formula	symmetry	system	theory	Voronoi spin population of the atom [electrons]
diamond cubic Si	Fd-3m	Te on Si's site next to a vacancy of Si, charge -1, spin 1/2, about Cs symmetry, nucleus: Si with 4 Si at 2.36 to 2.39 Å, 4.05 Å from the atom with the most spin, mean of 2 alike	r²SCAN on HSE06 geometries	0.032